DFT results

[DFT-HSE06] MnAg2AuS4 (I-42m): density of states within about 0.4 eV of the Fermi energy = 0.401 states/eV per atom, spin polarisation of the electronic states near the Fermi level = 56.82 %, highest Γ-point phonon frequency of the simulation cell = 326.6 cm⁻¹, maximum atom-resolved spin moment = 3.842 Bohr magnetons
[HISS] Ga2AlPSb2 (P3m1), -1% biaxial strain in the (10-10) plane (remark: doubtful): calculated electronic band gap = 0.40 eV
[PET-OMat-S (machine-learned potential)] ordered Sn2.5Si0.5C (R3m): C11 = 97.70 GPa, C12 = 37.14 GPa, C13 = 23.79 GPa, C33 = 88.32 GPa, C44 = -2.87 GPa
[evGW@r2SCAN] GaAl3P2As2 (Pmm2): calculated min. direct gap = 2.286 eV